Calculated properties

Crystal, System, Theory, Remark, "Activation energy Ea, referenced to the adsorbed state [eV]", TS energy relative to separated reactants [eV], Activation energy of the reverse reaction [eV], "Effective barrier, defined as the largest rise from any state to a later state [eV]"
Si(100)-(2×1):H with one H on each dimer atom, "etch step (*Ge)2(*GeH)SiH + HCl(g) → (*Ge)2SiHCl + *GeH2 (HCl breaking the Si-Ge dimer bond; Ge in place of three of the site's Si neighbours), 1.18 nm² cell", ωB97M-V//r²SCAN+rVV10, r2SCAN+rVV10 missed its lab check on barriers, 1.54, 1.39, 2.28, 1.54